Computed values

Task: estimate the rSCAN result for tetragonal Ag₃Cl₄Li in I-42m.
Answer: harmonic mean of the directional hole effective masses 1.855 m₀ and optical transition energy (median) 8.858 eV

Task: estimate the PBEsol result for Sr2Ca2MgCdP4 in Cm.
Answer: harmonic mean of the directional hole effective masses 0.381 m₀, Voigt–Reuss–Hill shear modulus 32.45 GPa, VRH-averaged elastic modulus E 79.85 GPa, Γ-point frequency of the computational cell's topmost phonon branch 348.9 cm^-1, energy of mixing ΔE_mix (reference states: SrCaMgP₂ and SrCaCdP₂, both in space group Cmc21) -0.182 meV/atom and Poisson's ratio from the Hill-averaged bulk and shear moduli 0.230

Task: estimate the r²SCAN result for Mg4CdGeS4Te2 in Cm.
Answer: harmonic mean of the directional hole effective masses 0.341 m₀ and energy of mixing ΔE_mix (reference states: Mg₂CdS₂Te and Mg₂GeS₂Te, both in space group P3m1) -8.224 meV/atom

Task: estimate the LDA result for orthorhombic CaO₃Sn₂ in Pnma.
Answer: harmonic mean of the directional hole effective masses 0.915 m₀

Q: What does optPBE-vdW give for tetragonal La₂MgO₆Si in I4/m?
A: The harmonic mean of the directional hole effective masses is 1.510 m₀.

Q: What does TASK give for monoclinic AlRbSe₂ in C2/c?
A: The harmonic mean of the directional hole effective masses is 1.515 m₀ and the optical transition energy (median) is 8.554 eV.

Task: estimate the PBEsol result for KBa2BiO5 in Immm (remark: doubtful).
Answer: harmonic mean of the directional hole effective masses 1.766 m₀

Q: What does r²SCAN give for Al2SnTe in I-42d (remark: doubtful)?
A: The harmonic mean of the directional hole effective masses is 0.216 m₀.

Task: estimate the HSE06 result for monoclinic ordered Li₃Ta₀.₅Nb₀.₅O₄ in Pm (remark: doubtful).
Answer: harmonic mean of the directional hole effective masses 3.444 m₀

Q: What does mBEEF give for trigonal AgInP₂Se₆ in P-31c?
A: The harmonic mean of the directional hole effective masses is 0.968 m₀.

Task: estimate the r²SCAN result for Cu4Zn2SiGeSe8 in Amm2 (remark: doubtful: the gap is so narrow that the bands may be inverted).
Answer: harmonic mean of the directional hole effective masses 0.189 m₀

Q: What does SG4 give for SrAu2SiTe3Se in P1?
A: The harmonic mean of the directional hole effective masses is 0.452 m₀.